Formula; Symmetry; System; Theory; Remark; Result
SrRhCoAs2; I-4m2; -; r²SCAN+rVV10; -; density of electronic states g(E) within roughly 0.4 eV on either side of the Fermi level 0.691 states/eV per atom
Ga4TeSeS2; R3m; -; RS-DDH; -; calculated band gap 1.28 eV
trigonal zirconium carbide Zr2C; P-3m1; -; GGA-PBEsol; -; lowest zone-center optical phonon frequency (negative if imaginary) 175.8 cm⁻¹
tetragonal NbRh2Al3 intermetallic; P4/mmm; +1% equibiaxial strain in (001); GGA-PBEsol; -; volume per atom 14.3 Å³ per atom
tetragonal strontium palladium iridium germanide SrPdIrGe2; I-4m2; -; GGA-PBEsol; -; "length of lattice vector a 4.197 Å; c 10.74 Å; density ρ 9.327 g/cc; mean nearest-neighbour distance 2.639 Å"
tetragonal YCoZnAl2 intermetallic; I4mm; -; r²SCAN; without LO-TO splitting; highest Γ-point phonon frequency 341 cm⁻¹
V2RuNiSn2; I-42d; -; HSE; -; calculated band gap 0.68 eV
trigonal ZnCoSr2O2Se2; P3m1; -1.5% axial strain along [11-20] at fixed cross-section; BLYP; not the ground state; largest atomic spin magnetic moment 2.426 μ_B
hexagonal SrCuSn intermetallic; P6_3/mmc; -; r²SCAN; -; calculated band gap 0.00 eV
tetragonal tantalum nickel silicide TaNi2Si2; I4/mmm; at 10 GPa; WC; -; density of electronic states g(E) within roughly 0.2 eV on either side of the Fermi level 0.501 states/eV per atom
tetragonal tantalum nickel copper silicide TaNiCuSi2; I-4m2; -; HSE; -; heat of formation -0.36 eV atom⁻¹
YAlN2; C2/m; -; r²SCAN; -; electron effective mass 0.34 m0
LaAl2In3Te6; Cm; -; DFT-LDA; -; heat of formation -0.50 eV atom⁻¹
orthorhombic NaH2SI; Pmma; -; DSH; -; calculated band gap 6.45 eV
GeSi3; P3m1; +1.2% biaxial strain in the (0001) plane; PET-OMAD-S (machine-learned potential); -; volume per atom 21.0 Å³ per atom
hexagonal titanium nickel silicide TiNi2Si; P6_3/mmc; in the ScNi2Si lattice; HSE; -; density of electronic states g(E) within roughly 0.2 eV on either side of the Fermi level 0.692 states/eV per atom